Calculated properties

r2SCAN+rVV10 gives BaAg₂Te₂ (space group Pnma, No. 62) a mass density of 6.81 g/cm³, an energy relative to the most stable decomposition products of -23 meV atom⁻¹ and a cohesive energy of the solid of 3.63 eV atom⁻¹.

RPBE gives the MnFeSi₂(100) surface (space group P2₁, No. 4) a hydrogen adsorption energy calculated with the RPBE functional of -0.12 eV, a chlorine adsorption energy calculated with the RPBE functional of -0.92 eV and a ΔE_H* − ΔE_Cl* (RPBE) of 0.81 eV.

DFT (r2SCAN) predicts that the Li₂Mn₄N₃(100) surface (space group P2₁/c, No. 14) has an E_ad (intact H₂O, r2SCAN) of -0.98 eV.

DFT (r2SCAN) predicts that InVO4 (space group Cmcm) has an E_form of -2.28 eV atom⁻¹.

r2SCAN+rVV10 gives (C₅H₉N₄)(CH₃O₃S)·H₂O (space group P1̄, No. 2) a self-trapped hole (STH) binding energy of 0.405 eV and a depth of the hole polaron level of 0.97 eV.

hybrid DFT (HSE06) predicts that OsSbS (space group P21/c) has an E_form of -0.39 eV atom⁻¹.

DFT (r2SCAN) predicts that Ba2NbO4 (space group I4/mmm) has an elongation ratio of the Wulff shape of 1, a flatness of the Wulff construction of 1.581, an area fraction of the dominant facet family in the Wulff shape of 42 %, a weighted surface energy of the Wulff shape of 0.71 J m-2, an energy of formation for a particle 5 nanometres in size of -2.921 eV atom⁻¹ and a particle sphericity from the Wulff construction of 0.86.

DFT (r2SCAN) predicts that the (210) surface of Ti4TaAl3 (space group I4/mcm) has a γ_surf of 2.05 J m-2.